Simulation summary

PET-OMat-S (machine-learned potential) predicts that LiAgIn2S4 (lithium silver indium sulfide) (space group I-4, tetragonal) (remark: without LO-TO splitting) has a highest Γ-point phonon frequency of 336 cm-1.

PET-OMat-S (machine-learned potential) gives intermetallic NbW4Mo (space group P3m1, trigonal) a wavenumber of the lowest-lying optical phonon at the Brillouin zone centre (negative if imaginary) of 148.9 cm-1.

HSE06 predicts that Al2GeS (space group I-42d, tetragonal) has a wavenumber of the lowest-lying optical phonon at the Brillouin zone centre (negative if imaginary) of 101.0 cm-1.

r2SCAN predicts that Be2Sn2P3As (space group C2, monoclinic) ((001) biaxial strain, ε = +1.2%) (remark: doubtful) has an εs of 12.